hydroxyl-covered wurtzite-type ZnO(0001) bearing 5.6 bridge-bonded OH groups per square nanometer, surface Zn atom (bonded to 4 O; 1.3 Å below the adsorbate-free surface's top heavy atom) beside intact adsorbed SiMe3(NMe2), adsorption density 0.92 nm⁻²; HSE06 ΔSCF on r²SCAN+rVV10 geometries (remark: its lab check passed, but had no case like this; the slab has an unscreened polarization field; the slab's own field lowers the top's lines by roughly 0.2 eV against the substrate's; its calibration, in a metal, may not carry over; a bond of the surface opens); Zn 2p3/2 core-level binding energy (CLBE, from the surface's pre-adsorption vacuum level, aligned to one measured peak) 1024.39 eV